[r2SCAN meta-GGA] Al1 Au8 Mg2 in Immm: optical reflectivity R at 450 nm = 68 %, optical reflectivity R at 550 nm = 71 %, optical reflectivity R at 633 nm = 75 %, optical reflectivity R at 650 nm = 76 %
[r2SCAN meta-GGA] La2 Mg1 Ni3 P4 in P4̄m2: optical reflectivity R at 450 nm = 45 %, optical reflectivity R at 550 nm = 42 %, optical reflectivity R at 633 nm = 44 %, optical reflectivity R at 650 nm = 45 %
[r2SCAN meta-GGA] CaCu5-type SrCu₅ in P6/mmm: optical reflectivity R at 450 nm = 55 %, optical reflectivity R at 550 nm = 61 %, optical reflectivity R at 633 nm = 63 %, optical reflectivity R at 650 nm = 67 %
[r2SCAN meta-GGA] beta-pyrochlore KOs₂O₆: optical reflectivity R at 450 nm = 23 %, optical reflectivity R at 550 nm = 23 %, optical reflectivity R at 633 nm = 54 %, optical reflectivity R at 650 nm = 61 %
[r2SCAN meta-GGA] Hf1 P4 Pd4 Ti1 Zr1 in Pm: optical reflectivity R at 450 nm = 47 %, optical reflectivity R at 550 nm = 51 %, optical reflectivity R at 633 nm = 53 %, optical reflectivity R at 650 nm = 53 %
[r2SCAN meta-GGA] P2 S3 Sc6 in C2/m: optical reflectivity R at 450 nm = 26 %, optical reflectivity R at 550 nm = 34 %, optical reflectivity R at 633 nm = 52 %, optical reflectivity R at 650 nm = 54 %
[r2SCAN meta-GGA] Al4 Cu4 La3 in I4̄3m: optical reflectivity R at 450 nm = 56 %, optical reflectivity R at 550 nm = 57 %, optical reflectivity R at 633 nm = 55 %, optical reflectivity R at 650 nm = 53 %
[r2SCAN meta-GGA] LaZr2Pd9 in P4/mmm: optical reflectivity R at 450 nm = 62 %, optical reflectivity R at 550 nm = 62 %, optical reflectivity R at 633 nm = 58 %, optical reflectivity R at 650 nm = 57 %